Calculated properties

| Crystal | Space group | System | Method | Plasma energy of the free electrons [eV] |
|---|---|---|---|---|
| TaPb<sub>7</sub>Se<sub>2</sub> | P3m1 | wavelength: 633, thickness: 10 | r²SCAN+rVV10, from the optical spectrum | 5.80 |
| ordered Rb<sub>0.5</sub>K<sub>0.5</sub>Sn<sub>2</sub> | Imm2 | - | r²SCAN, from the optical spectrum | 2.76 |
| ordered LiHg<sub>0.5</sub>Zn<sub>0.5</sub> | Fm-3m | - | r²SCAN+rVV10, from the optical spectrum | 8.54 |
| ScCl | R-3m | - | r²SCAN+rVV10, from the optical spectrum | 1.24 |
| NaGa<sub>4</sub> | I4/mmm | - | r²SCAN, from the optical spectrum | 5.62 |
| BiSb | Fm-3m | - | r²SCAN+rVV10, from the optical spectrum | 5.61 |
| HP-LaPtSn | - | wavelength: 633, thickness: 10 | r²SCAN, from the optical spectrum | 2.09 |
| ZnAl | P-6m2 | wavelength: 633, thickness: 10 | PBEsol, from the optical spectrum | 9.86 |
| Ti3AlC | Pm-3m | - | r²SCAN, from the optical spectrum | 3.14 |
| LiRu<sub>2</sub>As | Fm-3m | - | r²SCAN, from the optical spectrum | 7.52 |
| ThSbN | I4/mmm | - | r²SCAN+rVV10, from the optical spectrum | 5.23 |
| ThPoTe<sub>3</sub> | P4/nmm | - | r²SCAN, from the optical spectrum | 5.40 |
| MgNiB | Pnma | - | r²SCAN, from the optical spectrum | 4.96 |
| ordered CuSe<sub>0.5</sub>S<sub>0.5</sub> | P-6m2 | - | r²SCAN, from the optical spectrum | 3.27 |
| ThHSe | P4/nmm | - | r²SCAN+rVV10, from the optical spectrum | 4.29 |
| Pd<sub>2</sub>SbTe | P-6m2 | - | r²SCAN, from the optical spectrum | 5.53 |
| Zr<sub>2</sub>NbP<sub>3</sub> | P6<sub>3</sub>/mmc | wavelength: 633, thickness: 10 | PBEsol, from the optical spectrum | 4.13 |
| SrPdZn | Pnma | - | r²SCAN, from the optical spectrum | 4.28 |
| InSn<sub>4</sub> | Cmmm | - | r²SCAN, from the optical spectrum | 9.00 |
| CaTe<sub>2</sub>Br | Cmcm | wavelength: 633, thickness: 10 | r²SCAN+rVV10, from the optical spectrum | 6.49 |
| Li<sub>3</sub>AgH<sub>2</sub> | P-3m1 | - | r²SCAN, from the optical spectrum | 4.98 |
| C14 YOs<sub>2</sub> | P6<sub>3</sub>/mmc | - | r²SCAN, from the optical spectrum | 4.01 |
| Sc<sub>2</sub>AsCl<sub>2</sub> | P-3m1 | - | r²SCAN+rVV10, from the optical spectrum | 3.28 |
| Hf2CuGaSb2 | P-4m2 | - | r²SCAN+rVV10, from the optical spectrum | 4.39 |
| BaCu<sub>6</sub>P<sub>2</sub> | P4/mmm | - | r²SCAN, from the optical spectrum | 4.50 |
| MgCu<sub>2</sub>Al | P6<sub>3</sub>/mmc | - | r²SCAN, from the optical spectrum | 7.31 |
| CaMg<sub>4</sub>Pd | Cmcm | - | r²SCAN, from the optical spectrum | 5.27 |
| LiLaSn<sub>2</sub> | Cmcm | - | r²SCAN, from the optical spectrum | 3.26 |
| CaPdAl | Pbcm | - | r²SCAN, from the optical spectrum | 3.81 |
| Ag2IrCl6 | R-3 | - | r²SCAN, from the optical spectrum | 1.36 |
| LiPdCd<sub>2</sub> | Fm-3m | wavelength: 633, thickness: 10 | PBEsol, from the optical spectrum | 7.95 |
| klockmannite CuSe | P63/mmc | - | r²SCAN, from the optical spectrum | 3.26 |